First-principles data

Compound	Symmetry	Method	Result
triclinic CaNbO₃	No. 2	r2SCAN + spin-orbit coupling	spin-splitting energy ΔE (VB) 0.00 meV; valence-band spin-splitting strength αv 0.00 eV Å; CB spin splitting 0.00 meV; conduction-band spin-splitting coefficient α 0.00 eV Å
Fr2PoCl6	Fm-3m	r2SCAN + spin-orbit coupling	spin-splitting energy ΔE (VB) 0.00 meV; valence-band spin-splitting strength αv 0.00 eV Å; CB spin splitting 0.00 meV; conduction-band spin-splitting coefficient α 0.00 eV Å
RuTeSe	P213	r2SCAN + spin-orbit coupling	spin-splitting energy ΔE (VB) 37 meV; valence-band spin-splitting strength αv 0.34 eV Å; CB spin splitting 0.00 meV; conduction-band spin-splitting coefficient α 0.07 eV Å
tetragonal CaZrV₂O₈	No. 119	r2SCAN + spin-orbit coupling	spin-splitting energy ΔE (VB) 0.00 meV; CB spin splitting 0.00 meV
α-PbO	No. 129	r2SCAN + spin-orbit coupling	spin-splitting energy ΔE (VB) 0.00 meV; valence-band spin-splitting strength αv 0.00 eV Å; CB spin splitting 0.00 meV; conduction-band spin-splitting coefficient α 0.00 eV Å
orthorhombic SrY₂Te₄	No. 63	r2SCAN + spin-orbit coupling	spin-splitting energy ΔE (VB) 0.00 meV; valence-band spin-splitting strength αv 0.00 eV Å; CB spin splitting 0.00 meV; conduction-band spin-splitting coefficient α 0.00 eV Å
monoclinic Sb(SeO₃)F	No. 11	r2SCAN + spin-orbit coupling	spin-splitting energy ΔE (VB) 0.00 meV; valence-band spin-splitting strength αv 0.00 eV Å; CB spin splitting 0.00 meV; conduction-band spin-splitting coefficient α 0.00 eV Å
Rb2PdH4	P42/mnm	r2SCAN + spin-orbit coupling	spin-splitting energy ΔE (VB) 0.00 meV; valence-band spin-splitting strength αv 0.00 eV Å; CB spin splitting 0.00 meV; conduction-band spin-splitting coefficient α 0.00 eV Å